According to rVV10, calcium lead bromide (Ca₂PbBr₆) in No. 12 has an enthalpy of formation of -2.0 eV per atom.
According to DFT (r2SCAN), cesium silver rhodium chloride (Cs₂AgRhCl₆) in No. 164 (+2% equibiaxial strain in (101̄0)) has a V/N of 30 Å3/atom.
According to DFT-PBEsol, intermetallic V₂MnIr₂Ru in No. 107 has a total magnetic moment per atom of 0.6 μ_B/atom.
According to hybrid DFT (HSE06), Ca4S3Se in Pm-3m has a calculated minimum direct energy gap of 3.321 eV.
At the DFT (LDA) level, zinc-blende AlN (-1% equibiaxial strain in (001)) shows a strain energy of 1.874 meV/atom and an average in-plane normal stress (+ tensile, − compressive) of -3.001 GPa.
According to hybrid DFT (HSE06), NaAu in Fm-3m has a calculated band gap of 1.4 eV.
At the r2SCAN+D3(BJ) level, TiHf₂Se₃Te₃ in No. 156 (P = 0.5 GPa) shows a V/N of 26 Å3/atom.
According to DFT (r2SCAN), WNbTa₂Ge₂Si₆ in No. 107 has a V/N of 15 Å3/atom.